DFT results

Within DFT (r2SCAN), IrV2O6 (P42/mnm) (wavelength: 633, thickness: 10) is found to have a share of sunlight that a flat surface absorbs of 64 %, a transmittance of daylight through a film 10 nm thick of 50 %, a width of the hyperbolic range of photon energy of 0.00 eV and a contrast of the reflectance between polarisations at 633 nm of 14 points.